Simulation summary

1. chalcopyrite ZnSiN2, +2.4% biaxial strain parallel to (001): PET-OMAD-S (machine-learned potential) V/N 10.4 Å^3/atom